| compound | system | functional | remark | result |
|---|---|---|---|---|
| gaseous HfMe2 | name: dimethylhafnium | ωB97M-V//ωB97X-D3(BJ) | the spin-orbit correction may lower a closed shell slightly too much | ground-state 2S + 1 value 1 |
| AlH2Cp adsorbed on Al-terminated RuAl(100) | - | rev-vdW-DF2 | this method missed its lab check on binding energies | adsorption Gibbs free energy ΔG_ads(T, p) at T = 200 °C and p = 10 Pa, harmonic approximation -1.07 eV; adsorption Gibbs free energy ΔG_ads(T, p) at T = 300 °C and p = 10 Pa, harmonic approximation -0.78 eV; adsorption Gibbs free energy ΔG_ads(T, p) at T = 400 °C and p = 10 Pa, harmonic approximation -0.50 eV |
| amorphous indium gallium zinc oxide with an atomic ratio of In:Ga:Zn = 1:1:2 | Ga atom (bonded to 4 O; 3.17 Å from the defect) at an O vacancy holding one H (charge +1; as H on metal; the missing O was bonded to 2 Ga and 1 Zn; nearest metals Ga at 1.8 Å, Ga at 2.1 Å, Ga at 3.2 Å, Zn at 3.4 Å and Zn at 3.4 Å) | r2SCAN meta-GGA | not checked against measurements; a learned potential made the glass; includes a lasting rearrangement of the glass; without the cell's charged background, about 0.2 eV higher per unit of positive charge; with the core hole its sign may differ | initial-state chemical shift of the Ga 1s binding energy from its mean in the defect-free film -0.33 eV; initial-state ΔBE(Ga 1s) vs. the same atom without the defect 0.16 eV |
| InGaZnO₄ in the amorphous phase | O atom (bonded to 1 In and 3 Ga; 2.88 Å from the defect) at interstitial H (charge +1; as a hydroxyl; nearest metals In at 2.5 Å, In at 2.7 Å, Ga at 2.7 Å, Ga at 2.9 Å and In at 3.1 Å) | r2SCAN meta-GGA | not checked against measurements; a learned potential made the glass; without the cell's charged background, about 0.2 eV higher per unit of positive charge; with the core hole its sign may differ | initial-state chemical shift of the O 1s binding energy from its mean in the defect-free film 0.49 eV; initial-state ΔBE(O 1s) vs. the same atom without the defect 0.04 eV |
| Al substituting for Co at the B20 CoSi(001)/O-terminated α-quartz SiO₂(0001) coincidence interface | interfacial solute density of one atom per 1.54 nm², 8:7 surface cells in coincidence at 0°, SiO₂ side strained by 2.9% and 1.8% | r2SCAN meta-GGA | this method missed its lab check; an idealized interface, with no sites tried inside the SiO2; the partner has distorted; the host has moments that may be an artifact; the interface was relaxed in a higher electronic state; the fracture surfaces are metastable; the conductor would break within itself first; the bare oxygen-rich face may have a lower form | ΔW_sep per solute atom (Rice-Wang), solute on the CoSi fracture surface, negative for embrittlement -0.61 eV; change in work of separation per unit area, solute on the CoSi fracture surface -0.06 J/m2 |
| gallium phosphide GaP | copper substitutional on gallium, lowest-energy structure taken separately for each charge | HSE06 hybrid DFT | not checked against measurements | (-1/-2) double acceptor level above the valence band 0.81 eV; pressure dependence of the (-1/-2) level above EV, d(ET − EV)/dP 1 meV/GPa; pressure coefficient of EC − ε(-1/-2) -21 meV/GPa |
| clean (0001) facet of Ru | reaction RuCp2 → C10H9Ru* + H* (by C-H scission; RuCp2 = bis(cyclopentadienyl)ruthenium) at a full inhibitor layer of pyridine (bound by pyridine → pyridine*; 2.5 per nm²), surface cell area 1.57 nm² | r²SCAN+rVV10 | the inhibitors move aside, over an unknown barrier | reacting C···H separation at the transition state 1.46 angstrom; reacting H···Ru separation at the transition state 1.66 angstrom; reacting C···Ru separation at the transition state 2.09 angstrom |
| amorphous SiO2 with 4.1 OH per nm² | etch step (*O)3Si(OH) + HF(g) → (*O)2SiF(OH) + *OH (HF breaking the Si-O back bond, with a neighbouring group of the surface as the proton's relay), at a site where one Si atom starts bonded to O at 1.59, O at 1.61, O at 1.64, O at 1.65 Å, 1.45 nm² cell | HSE06-D3(BJ)//r²SCAN+rVV10 | not checked against measurements; one patch of a glass that a learned potential made; one site of one small amorphous model; the surface is metastable, as it has a lower form | ΔE_ads before reaction (negative if bound) -0.74 eV; ΔE from the separated reactants to the product -1.23 eV; reaction energy relative to the separated reactants, at the most favorable site found -1.36 eV |
| P21/c Hf₀.₅Zr₀.₅O₂ with 6.25% of the cations replaced by Co, charge-balanced by O vacancies at 3.12% site concentration | cell and ions relaxed to zero stress, single Hf₁₅Zr₁₅Co₂O₆₂ SQS cell | r²SCAN+rVV10 | not checked against measurements | average ion-clamped dielectric constant ε∞ 4.70 |
| indium phosphide InP | manganese substitutional on indium, dopant-favourable growth limit, (Δμ_Mn, Δμ_In) = (-1.05, -0.48) eV with respect to the elements | r²SCAN+rVV10 with HSE06 band edges | not checked against measurements | formation energy at the VBM for charge state 0 1.41 eV; formation energy at the VBM for charge state -1 1.67 eV; midgap formation energy 0.96 eV |
| isolated W atom on a single MoS₂ layer | - | rev-vdW-DF2 | the same calculation in r2SCAN+rVV10 missed its lab check on metal adatoms; the adatom is metastable, as it's lower once it enters or rearranges the surface | energy of adsorption from the free atom (negative for stable adsorption) -2.299 eV |
| gas-phase reaction Ru(EtCp)2 + HF → Ru(EtCp)F + EtCpH | - | PBE0-D3(BJ) | not checked against measurements; the saddle lies below the separated products; the barrier from the reactants' complex may be much higher | ΔH‡ (298 K), one step, relative to separated reactants 165.2 kJ mol⁻¹; activation entropy ΔS‡ at 298 K and 1 bar, elementary step, referenced to the isolated reactants -122 J/(mol K) |
| amorphous Si₃N₄ with 4.3×10¹⁴ cm⁻² NH₂ and 4.3×10¹⁴ cm⁻² NH | reaction N-H* + Si2H6 → N-SiH3* + SiH4, cell footprint 1.16 nm², gas pressure set to 10 Pa | transition-state theory on HSE06-D3(BJ)//r²SCAN+rVV10 | r2SCAN+rVV10 missed its lab check on sticking probabilities; a lower path may exist; its edge-sharing tetrahedra may be unusually reactive; one patch of a glass that a learned potential made; the slab has a lower form; with estimated vibrations | activation energy for reaction out of the adsorbed state from the Arrhenius equation at 250 °C 1.27 eV; log10 of the rate constant from the adsorbed state in s⁻¹ at 250 °C 0.5; log10 of the reverse rate constant in s⁻¹ at 250 °C -3.7; log10 of the reaction probability at 250 °C -10.2 |
| SiIN(C(CH₃)(NCH₃))(CH₃)* → Me-amd* + SiI* on Ni-terminated δ-Ni₂Si(100) (b < a < c) | Me-amd: N,N'-dimethylacetamidinate | harmonic transition-state theory on RPBE//rev-vdW-DF2 | an adsorbate has partly split | log10 k_fwd (s⁻¹) at 200 °C 6.8; log10 k_fwd (s⁻¹) at 300 °C 7.8; log10 k_fwd (s⁻¹) at 400 °C 8.5 |
| near-interfacial V_O in model 2 of an amorphous SiO₂/InGaZnO₄ bilayer, both layers amorphous | depth 4.2 Å in a-InGaZnO₄ from interface 1, site with 3 Ga bonds, Fermi level at the a-InGaZnO₄ valence-band maximum, referenced to O₂ molecules | r2SCAN meta-GGA | one site in one model; includes a wider rearrangement of the stack; not converged with the cell's size; a lower structure may be missing; not checked against measurements | defect formation energy in charge state +2 0.96 eV |
| the Σ51 (551)[1-10] symmetric tilt grain boundary in fcc Cu | - | r2SCAN meta-GGA | this method missed its lab check | grain boundary energy 0.791 J/m2; areal excess volume 0.26 angstrom |
| the aqueous cleavage of the Sc-O bond of Sc(OH)F(H2O)-OSc(OH)2(H2O) (a cluster model of Sc2O3) by H3PO4 | 3 further explicit waters, etchant at 1 mol/L, a path on which the metal first binds the new group | r²SCAN-D4/SMD//B3LYP-D4 | this method missed its lab check; the change with temperature is unreliable; rough, as its top isn't a saddle; the metal has fewer neighbors than in many solids, so may react far more easily than its film; the metal may hold too few waters; ωB97M-V's barriers on metals are below measured ones; forms with a further bridge, which can be much lower, were left out | log10 k (Eyring, per bond, k in s⁻¹, 80 °C, 1 M etchant) 9.1; log10 k (Eyring, per bond, k in s⁻¹, 160 °C, 1 M etchant) 9.9 |
| F_i in a-In-Ga-Zn-O (In:Ga:Zn = 1:4:1) | fluoride site at q = -1, F–Ga bond lengths 1.91 and 2.09 Å, Fermi level at the CBM, referenced to ½F₂ | HISS | a learned potential made the glass; not checked against measurements; one site in one model | formation energy in charge state -1 -4.18 eV |
| amorphous Al2O3 with 7.2 OH per nm² | reaction O-H* + RuO4 → O-RuO3(OH)*, 1.11 nm² cell | rev-vdW-DF2//r²SCAN+rVV10 | r2SCAN+rVV10 missed its lab check on barriers; includes a surface proton's move; one patch of a glass that a learned potential made; other bonds change too; the slab has a lower form | activation energy from the adsorbed state 1.24 eV |
| NH/NiAl(110) with mixed Al/Ni termination | - | optB88-vdW//rev-vdW-DF2 | the same calculation in rev-vdW-DF2 missed its lab check | formation energy with NH₃(g) and H₂(g) as reference states -0.42 eV |
| nickel–germanium neutral-atom pair in isolation | spin-polarized (unrestricted), lowest state found | scalar-relativistic r²SCAN | - | ⟨S**2⟩ at r = 1.2 Å 2.01; ⟨S**2⟩ at r = 1.3 Å 2.01; ⟨S**2⟩ at r = 1.4 Å 0.00; ⟨S**2⟩ at r = 1.5 Å 0.00; ⟨S**2⟩ at r = 1.6 Å 0.00; ⟨S**2⟩ at r = 1.8 Å 0.00 |
| manganese–bismuth neutral-atom pair in isolation | lowest electronic state found, relative to the separated-atom limit | scalar-relativistic LDA | not checked against measurements; lacks spin-orbit coupling, which matters here | energy relative to the separated atoms at R = 1.6 Å 13.84 eV; energy relative to the separated atoms at R = 1.8 Å 3.982 eV; energy relative to the separated atoms at R = 2 Å -0.055 eV; energy relative to the separated atoms at R = 2.2 Å -1.721 eV; energy relative to the separated atoms at R = 2.4 Å -2.176 eV |
| hydrogen interstitial (H_i) in amorphous In-Zn oxide with In:Zn = 1:2 | N = 156 atoms, sample 7 | DD-PBE0 | a learned potential made the glass; not checked against measurements; corrected for the glass's own relaxation | (+1/-1) CTL below the CBM (minimum-energy site for each charge, hydridic H only at -1) -0.73 eV; defect level +1/-1 below EC (positive = below the CBM), with each charge state at its minimum-energy site -0.37 eV |
| reaction of Al(CH₃)₂Cl with SiH₄ to form Al(SiH₃)(CH₃)₂ and HCl in the gas phase | - | ωB97M-V//ωB97X-D3(BJ) | not checked against measurements; the saddle lies below the separated products | activation enthalpy at 298 K relative to the separated reactants on the singlet surface 173.4 kJ mol⁻¹ |
| the gas-phase dissociative ionization e⁻ + ZrCl2(NH2)2 → ZrCl(NH2)2 + Cl⁺ + 2 e⁻ | - | r²SCAN-D4//ωB97X-D3(BJ) | not checked against measurements | thermodynamic threshold (T = 0 K) 18.12 eV |
| TiCl₄ adsorbate on a hydroxylated monoclinic HfO₂(-111) surface with terminal and bridging OH coverages of 2.3 and 2.3 per nm², respectively | 0.76 intact molecules per nm² | r²SCAN+rVV10 | a bond of the surface opens | net charge of the adsorbed species by Bader partitioning -0.35 e; vacuum energy level shift on adsorption 0.46 eV |
| gas-phase ion-pair formation e⁻ + V(OiPr)3 → V(OiPr)2⁻ + OiPr⁺ (rearranged) + e⁻ | - | PBE0-D3(BJ)//ωB97X-D3(BJ) | not checked against measurements | thermodynamic threshold (T = 0 K) 8.86 eV |
| gas-phase dissociative electron attachment e⁻ + SiH3(NHMe) → SiH3⁻ + NHMe | - | B2GP-PLYP-D3(BJ)//ωB97X-D3(BJ) | not checked against measurements | thermodynamic threshold (T = 0 K) 2.80 eV |
| bare NiSi(010), in the setting Pnma, whose b is the shortest axis | reaction HfCl4 → HfCl3* + Cl* (with further changes of bonds), 1.13 nm² cell | rev-vdW-DF2//r²SCAN+rVV10 | r2SCAN+rVV10 missed its lab check on barriers; the slab has a lower form | transition-state energy relative to the separated reactants -1.31 eV |
| uncovered (110) face of molybdenum | C atom (bonded to H and 2 N, and to 2 Mo of the surface) of intact adsorbed 1,2,4-triazole, surface coverage 0.89 nm⁻² | r²SCAN ΔSCF on r²SCAN+rVV10 geometries | not checked against measurements | core-level C 1s binding-energy shift (relative to C bonded to H and 2 N in gaseous triazole, 1.32 and 1.34 Å from its heavy neighbours, after adding the adsorbate-free surface's work function) -2.32 eV; initial-state part of the C 1s shift (relative to C bonded to H and 2 N in gaseous triazole, 1.32 and 1.34 Å from its heavy neighbours, after adding the adsorbate-free surface's work function) 1.17 eV; final-state (screening) part of the C 1s shift (relative to C bonded to H and 2 N in gaseous triazole, 1.32 and 1.34 Å from its heavy neighbours, after adding the adsorbate-free surface's work function) -3.49 eV |
| AlN(10-10), with one NH2 on each top Al and one H on each top N | band of the antisymmetric Al-N stretch of NH bonded to three Al (mixed with the skeletal bend at NH bonded to three Al; one mode per cell) at the reacting site after the step N-H* + HfCl4 → N-HfCl3* + HCl, 0.9 nm² cell | DFT (PBEsol) | the product may have lower forms; less sure, as it couples to atoms that were held | band position (harmonic approximation) 682 cm^-1 |
| a-MoO₃ surface (4.1 OH nm⁻²) representing the native oxide of molybdenum | reaction O-H* + Hf(NMe2)4 → O-Hf(NMe2)3* + HNMe2 (Hf(NMe2)4 = tetrakis(dimethylamido)hafnium) at a full inhibitor layer of (dimethylamino)trimethylsilane (bound by SiMe3(NMe2) + H* → SiC3H9* + C2H7N; 2.7 per nm²), cell footprint 1.46 nm², gas pressure set to 10 Pa | transition-state theory on HSE06-D3(BJ)//r²SCAN+rVV10 | not checked against measurements; a surface atom is drawn up, over an unknown barrier; from a constrained structure, not a true saddle; its electronic state is in doubt; may be too low, as electrons probably enter the slab's coarsely sampled conduction band; one patch of a glass that a learned potential made; the top may be a constrained point on the way into the layer; with estimated vibrations | common logarithm of the net per-site reaction rate in s⁻¹ at 150 °C, competition from other reactions ignored -7.3; common logarithm of the net per-site reaction rate in s⁻¹ at 250 °C, competition from other reactions ignored -6.6; common logarithm of the net per-site reaction rate in s⁻¹ at 350 °C, competition from other reactions ignored -6.1 |